DFT results

Cu3Ga intermetallic (#225)
functional: PBEsol+SOC
density of states within about 0.2 eV of the Fermi energy: 0.268 states/eV per atom

Cs3AgTe (P63/m)
functional: DFT-HSE06
remark: doubtful
density of states within about 0.2 eV of the Fermi energy: 0.295 states/eV per atom

WAlO4 (Cmmm), +2.4% biaxial strain in the (010) plane
functional: mBEEF
density of states within about 0.2 eV of the Fermi energy: 0.175 states/eV per atom
energy relative to the unstrained structure: 19.73 meV atom⁻¹
mean in-plane stress (negative in compression): 13.06 GPa

Hf2NbN2 (hafnium niobium nitride) (#160)
functional: DFT-HSE06
density of states within about 0.2 eV of the Fermi energy: 0.255 states/eV per atom

Nb (#70), at 6 GPa
functional: WC
density of states within about 0.2 eV of the Fermi energy: 1.062 states/eV per atom
Fermi velocity averaged over the Fermi surface: 5.860 10⁵ m/s

Zr3Sn intermetallic (#194)
functional: DFT-r2SCAN
density of states within about 0.2 eV of the Fermi energy: 0.791 states/eV per atom

Ca2CdAl7 intermetallic (#99)
functional: DFT-r2SCAN
density of states within about 0.2 eV of the Fermi energy: 0.200 states/eV per atom

BaOsRuO6 (barium osmium ruthenium oxide) (#149)
functional: PBEsol+SOC
density of states within about 0.2 eV of the Fermi energy: 0.541 states/eV per atom
largest local magnetic moment (spin contribution): 0.000 Bohr magnetons